First-principles data

When iPrOH adsorbed on amorphous Al2O3 with 7.2 OH per nm² (coverage 0.90 per nm², intact) is calculated with RPBE-D3//r2SCAN+rVV10 (remark: not checked against measurements; one small patch, and a learned potential made the glass; the surface is metastable, as it has a lower form), the adsorption energy (negative if bound) is -1.08 eV. We ran rev-vdW-DF2 on SiCl4 adsorbed on bare Mo(110) (coverage 0.89 per nm², intact) (remark: the same calculation in r2SCAN+rVV10 missed its lab check; at best metastable, as a reacted form is lower in r2SCAN+rVV10) and found that its adsorption energy (negative if bound) is -0.67 eV. We ran RPBE-D3//r2SCAN+rVV10 on iPrOH adsorbed on a free monolayer of MoS2, with one top S in 16 missing (non-dissociative adsorption, θ = 0.72 nm⁻²) (remark: not checked against measurements) and found that its adsorption energy (negative if bound) is -0.42 eV. We ran r2SCAN+rVV10 on SiH2I2 adsorbed on hydroxylated hexagonal La2O3(0001), with 10.0 OH per nm² (coverage 0.83 per nm², intact) (remark: not checked against measurements; partly dissociated, with a bond stretched by over 18%; distant slab atoms move, so it may depend on the cell's size; one of several forms of this termination; the surface is metastable, as it has a lower form; at best metastable, as a reacted form is lower in r2SCAN+rVV10; a bond of the surface opens) and found that its adsorption energy (negative if bound) is -1.40 eV. When NH₃ adsorbed on the Ru(0001) surface with 2.5 preadsorbed acetylacetonate ligands per nm² (1.59 nm² cell, acac: acetylacetonate) is calculated with rev-vdW-DF2 (remark: this method missed its lab check on clean surfaces), the adsorption energy (negative if bound) is -1.56 eV. When CHF₃ adsorbed on a bare Cu₂O(111) slab (non-dissociative adsorption, θ = 0.81 nm⁻²) is calculated with rev-vdW-DF2//r2SCAN+rVV10 (remark: not checked against measurements; the surface is metastable, as it has a lower form), the adsorption energy (negative if bound) is -0.24 eV. When the β-Si₃N₄(0001) surface bearing 6.0 NH₂ and 6.0 NH per nm², with adsorbed CH₃F (non-dissociative adsorption, θ = 0.67 nm⁻²) is calculated with r2SCAN+rVV10 (remark: not checked against measurements), the adsorption energy (negative if bound) is -0.29 eV. When imidazole adsorbed on amorphous SiO2 with 4.1 Si-CH3 per nm² (non-dissociative adsorption, θ = 0.69 nm⁻²) is calculated with r2SCAN+rVV10 (remark: not checked against measurements; one small patch, and a learned potential made the glass), the adsorption energy (negative if bound) is -0.72 eV. We ran ωB97M-V//r2SCAN+rVV10 on Hf(NMe2)4 adsorbed on bare GaN(10-10) (non-dissociative adsorption, θ = 0.55 nm⁻²) (remark: not checked against measurements) and found that its adsorption energy (negative if bound) is -5.06 eV. When Hf(NMe2)4 adsorbed on fluorinated bixbyite In2O3(111), with 3.4 bridging F per nm² (non-dissociative adsorption, θ = 0.56 nm⁻²) is calculated with rev-vdW-DF2//r2SCAN+rVV10 (remark: not checked against measurements; a bond of the surface opens), the adsorption energy (negative if bound) is -2.32 eV. When HfCl4 adsorbed on bare 4H-SiC(11-20) (coverage 0.93 per nm², intact) is calculated with ωB97M-V//r2SCAN+rVV10 (remark: the same calculation in r2SCAN+rVV10 missed its lab check), the adsorption energy (negative if bound) is -3.21 eV. When HCOOH adsorbed on fluorinated monoclinic HfO2(-111), with 18.3 F per nm² (coverage 0.76 per nm², intact) is calculated with ωB97M-V//r2SCAN+rVV10 (remark: not checked against measurements; the surface is metastable, as it has a lower form; a bond of the surface opens), the adsorption energy (negative if bound) is -1.28 eV. When SiI2 adsorbed on Si-terminated C54-TiSi2(111) is calculated with optB88-vdW//rev-vdW-DF2 (remark: the same calculation in rev-vdW-DF2 missed its lab check; some starts fell apart, so it may be short-lived), the adsorption energy (negative if bound) is -2.17 eV and the formation energy (against HI(g), SiH4(g) and H2(g)) is -2.30 eV. We ran r2SCAN+rVV10//rev-vdW-DF2 on Si(CH₃)₃(N(CH₃)₂) on the (110) surface of tungsten (remark: the same calculation in rev-vdW-DF2 missed its lab check) and found that its adsorption energy (negative if bound) is -1.38 eV and its formation energy (against CH4(g), NH3(g), SiH4(g) and H2(g)) is 1.10 eV. We ran RPBE-D3//r2SCAN+rVV10 on ClF₃ adsorbed on hydroxylated rutile SnO₂(110), with 4.7 terminal OH and 4.7 bridging OH per nm² (non-dissociative adsorption, θ = 0.78 nm⁻²) (remark: not checked against measurements; depends on the slab's thickness; a bond of the surface opens) and found that its adsorption energy (negative if bound) is -0.72 eV. We ran r2SCAN+rVV10 on HfCl4 adsorbed on bare tetragonal SrTiO3(001), TiO2-ended (coverage 0.83 per nm², intact) (remark: not checked against measurements; the real surface's reconstruction is left out) and found that its adsorption energy (negative if bound) is -5.33 eV.